## Sn₃PbSe₄ (Pm3̄m)
B3LYP results
remark: doubtful: it includes the strain energy of another functional's geometry
energy of mixing from PbSe and SnSe in the Fm-3m structure: 16.20 meV/atom